According to r²SCAN, rock salt Al0.67Sc0.33N with Mg on 12.5% of the cation sites and compensating vacancies on 4.17% of the N sites (stress-free, one quasi-random Al26Sc16Mg6N46 cell) (remark: not checked against measurements) has a unit-cell dimension a of 4.271 Å.

At the LDA level, ZB AlN containing 16.7% indium (cation basis) (fully relaxed Al40In8N48 supercell, one special quasi-random structure) (remark: not checked against measurements) shows a unit-cell dimension a of 4.438 Å.